Calculated properties

Task: estimate the HSE06 result for the Y_Hf-Si_Hf associate in monoclinic HfO2 (remark: some electrons of Si_Hf–Y_Hf(-3) may be the host's own).
Answer: M_tot (q = -3) 0 Bohr magnetons